Simulation summary

Calculations on the (221) surface of B2 RhAl (space group Pm-3m) with r2SCAN meta-GGA yield a work function of 4.64 eV.
With r2SCAN+rVV10, we obtain for the (010) surface plane of La5As4Te (space group #71) a work function of 3.15 eV.
Calculations on the (103) surface plane of Re2Al (space group #139) with DFT (PBEsol) yield a work function of 5.13 eV.
With r2SCAN+rVV10, we obtain for the (111) surface plane of HfCuSi2 (space group #129) a work function of 4.52 eV.
With r2SCAN meta-GGA, we obtain for the (110) surface plane of ZrAuZn2 (space group #225) a work function of 4.24 eV.
Calculations on the (10-12) surface plane of ε-niobium(III) nitride with r2SCAN meta-GGA yield a work function of 3.73 eV. In experiments on NbN (phase not stated), the work function is 3.92 eV.
Calculations on the (331) surface plane of L21 Fe2TaGa with r2SCAN meta-GGA yield a work function of 4.23 eV.
Calculations on the (21-30) surface plane of LaNi2Rh3 (space group #191) (NM calculation) with r2SCAN meta-GGA yield a work function of 3.71 eV.
Calculations on the (21-30) surface plane of ZrZn3 (space group #194) with r2SCAN meta-GGA yield a work function of 4.42 eV.
Calculations on the (11-22) surface plane of LuFe4B (space group #191) with r2SCAN meta-GGA yield a work function of 3.91 eV.
Calculations on the (10-12) surface plane of IrGe4 (space group #152) with r2SCAN meta-GGA yield a work function of 4.57 eV.
Calculations on the (1-10) surface plane of CaAs2P (space group #2) with r2SCAN meta-GGA yield a work function of 4.81 eV.
Calculations on the (010) surface of MnPd2 (space group Cmmm) with r2SCAN meta-GGA yield a work function of 4.50 eV.
With r2SCAN meta-GGA, we obtain for the (10-17) surface plane of Ti4ZnN2 (space group #166) a work function of 3.72 eV.
With r2SCAN meta-GGA, we obtain for the (11-20) surface plane of Nb2Co3Ga (space group #194) a work function of 4.24 eV.
Calculations on the (001) surface plane of Li3YPt2 (space group #12) with r2SCAN meta-GGA yield a work function of 2.81 eV.